Formula	Symmetry	Theory	Onset of direct absorption at 1 per μm [eV]	Calculated onset above band gap [eV]	Onset of direct absorption at 10 per μm [eV]	Direct absorption at 589 nm [per μm]	Efficiency of an ideal solar cell 0.5 μm thick by direct absorption [%]
C₁₃H₁₆ClNOS	P1̄	r2SCAN+rVV10 shifted to the HSE06 gap	4.45	0.00	4.48	0.00	0.0
Cs3Tl3SrBr8	R-3m	r2SCAN+rVV10 shifted to the HSE06 gap	4.68	0.28	5.16	0.00	0.0
Ca₄H₆O	P4₂/nmc	r2SCAN shifted to the HSE06 gap	4.32	0.13	4.83	0.00	0.0
UHCl6	P-1	r2SCAN+rVV10 shifted to the HSE06 gap	4.70	1.14	4.95	0.00	0.1
C14H18BrClN2	P-1	r2SCAN+rVV10 shifted to the HSE06 gap	4.98	0.19	5.61	0.00	0.0
BaO₂	C2/c	r2SCAN shifted to the HSE06 gap	5.39	0.40	5.72	0.00	0.0
C₁₆H₁₄	P2₁	r2SCAN+rVV10 shifted to the HSE06 gap	3.85	0.00	4.00	0.00	0.2
Ni2Si(P2O7)2	C2/c	r2SCAN+U shifted to the HSE06 gap	5.80	0.05	6.78	0.00	0.0